DFT results

## PbSiP2 in P3m1, on the lattice of PbSiAs2
DFT (PBEsol) results
nearest-neighbor distance averaged over all atoms: 2.438 Å
P-site bond distance averaged over the first neighbor shell: 2.468 Å